Computed values

Q: What does LAK give for the V_Zr⁰ defect (8-fold site) in Ga3 Sb3 Zr10 in No. 189 (32-atom simulation cell)?
A: The D(E) averaged from about 0.4 eV below to about 0.4 eV above EF is 0.582 states/eV per atom.

Task: estimate the r²SCAN result for the Te_Pb⁰ defect (site 7 of 7) in Pb7 S5 Se1 Te1 in No. 44 (28-atom simulation cell).
Answer: net spin magnetization integrated over the cell 0.000 μ_B and maximum spin magnetic moment on a single atom 0.000 μ_B